Computed values

Ca2LaAl9 (space group R-3m) by r²SCAN+SOC → density of electronic states g(E) within roughly 0.4 eV on either side of the Fermi level 0.414 states/eV per atom
hexagonal Zn3Cu2Au3 (space group #189), Pd on the Au site, substitution level 1/9 by MS1 → density of electronic states g(E) within roughly 0.4 eV on either side of the Fermi level 0.305 states/eV per atom
gamma′-Co3Ti by SOGGA11 (remark: doubtful) → density of electronic states g(E) within roughly 0.4 eV on either side of the Fermi level 1.493 states/eV per atom, spin polarisation of the electronic states near the Fermi level -0.90 %, largest local spin magnetic moment μ_spin 0.017 μ_B
Ti2C (space group I41/amd), Sn substituting for Ti, 1 in 16 by r²SCAN+SOC → density of electronic states g(E) within roughly 0.4 eV on either side of the Fermi level 0.529 states/eV per atom